DFT results

Crystal, Symmetry, Case, measured, Functional, Result
FeCl₂ (iron dichloride), R3̄m, "ultrathin sheet, 3-layer slab", -, rev-vdW-DF2, average DOS within approximately ±0.2 eV of the Fermi level 0.803 states/eV per atom; DOS spin polarization near E_F -100 %; highest spin magnetic moment among all atomic sites 3.498 μ_B
β-GaSe, P63/mmc, -, "a = 3.742, c = 15.919 Å (β, hexagonal)", PBE+D3(BJ), length of lattice vector a 3.779 Å; unit-cell parameter c 15.99 Å
CrVO₂Cl₂, -, ultrathin sheet, -, PBE+D2, net magnetic moment μ 0.83 μ_B/atom
hcp Al, P63/mmc, "(11-20) surface, 11.4 Å film", "Al (fcc, Fm-3m): mean surface energy = 1.1 J/m²", MEAM (force field), γ_surf 0.86 J/m2